Computed values

SevenNet-l3i5 (machine-learned potential) run on SrCaLa4O8 [Amm2] (remark: without LO-TO splitting) finished: highest zone-center phonon frequency = 504 cm⁻¹
GGA-PBEsol run on Ag2CaCl4 [C2/m] (remark: without LO-TO splitting) finished: highest zone-center phonon frequency = 242 cm⁻¹
GGA-PBEsol run on La2Rh4CuBi3 [P-4m2] (remark: without LO-TO splitting) finished: highest zone-center phonon frequency = 209 cm⁻¹
SevenNet-l3i5 (machine-learned potential) run on Hf2TeSe [P-6m2] (remark: without LO-TO splitting) finished: highest zone-center phonon frequency = 199 cm⁻¹
PET-MAD-S 1.6 (machine-learned potential) run on Pd5AuSb [P4/mmm] (remark: without LO-TO splitting) finished: highest zone-center phonon frequency = 213 cm⁻¹
rVV10 run on OsO2F4 [P61], +1.5% biaxial strain parallel to (0001) (remark: without LO-TO splitting) finished: highest zone-center phonon frequency = 957 cm⁻¹
MACE-MPA-0 (machine-learned potential) run on K2MoF6 [P-3m1] (remark: without LO-TO splitting) finished: highest zone-center phonon frequency = 539 cm⁻¹
MACE-MPA-0 (machine-learned potential) run on Y2ReRu2 [Immm] (remark: without LO-TO splitting) finished: highest zone-center phonon frequency = 203 cm⁻¹
SevenNet-0 (machine-learned potential) run on Pb6Zn2TeSSe6 [I4mm] (remark: without LO-TO splitting) finished: highest zone-center phonon frequency = 212 cm⁻¹
PET-OMat-S (machine-learned potential) run on Co4Pt3 [Imm2] (remark: without LO-TO splitting) finished: highest zone-center phonon frequency = 240 cm⁻¹
HSE06 hybrid DFT run on Sr2Pd2Ag [Immm] (remark: without LO-TO splitting) finished: highest zone-center phonon frequency = 148 cm⁻¹
EAM (force field) run on Ti2FePd9 [P4/mmm] (remark: without LO-TO splitting) finished: highest zone-center phonon frequency = 253 cm⁻¹
rev-vdW-DF2 run on dibarium nitride [R-3m] (remark: without LO-TO splitting) finished: highest zone-center phonon frequency = 324 cm⁻¹
GGA-PBEsol run on TaIr [Pnma] (remark: without LO-TO splitting) finished: highest zone-center phonon frequency = 194 cm⁻¹
GGA-PBEsol run on CaPd3Si2 [P6/mmm] (remark: without LO-TO splitting) finished: highest zone-center phonon frequency = 368 cm⁻¹
r2SCAN meta-GGA run on AlSe, sheet, -1% biaxial strain in its plane (remark: without LO-TO splitting) finished: highest zone-center phonon frequency = 465 cm⁻¹